Computed values

[PBEsol at r2SCAN's lattice] wurtzite zinc(II) oxide, Mg_Zn-Si_Zn complex, charge state +2, Cs symmetry (remark: further local modes may be missing): average distance between the defect Si atom and 4 neighboring O atoms = 1.675 Å, average distance between the defect Mg atom and 3 neighboring O atoms = 1.957 Å
[HSE06 at r2SCAN's lattice] hafnium zirconate (Pc), La_Zr-Si_Hf complex, polar o-phase, Hf/Zr on alternating (001) planes, q = -1, defect point group C1: average distance between the defect Si atom and 4 neighboring O atoms = 1.674 Å
[r2SCAN meta-GGA] α-quartz GeO2 (P3121), Hf on Ge's site next to Si on Ge's site, charge 0, C1 symmetry: average distance between the defect Si atom and 4 neighboring O atoms = 1.624 Å, total magnetic moment (spin contribution) = 0 μ_B